Simulation summary

According to optB88-vdW//rev-vdW-DF2, the surface reaction CCCCC_ads → CCCC_ads + C$_{ads}$ over Mo(110) (remark: the same calculation in rev-vdW-DF2 missed its lab check) has an activation energy from the adsorbed reactant of 0.84 eV.

At the r2SCAN+rVV10//rev-vdW-DF2 level, the elementary step CH$_{2}$CH* + * → CH$_{2}$* + CH* on Ru(10$\bar{1}$5) (remark: the same calculation in rev-vdW-DF2 missed its lab check) shows an activation energy from the adsorbed reactant of 1.10 eV.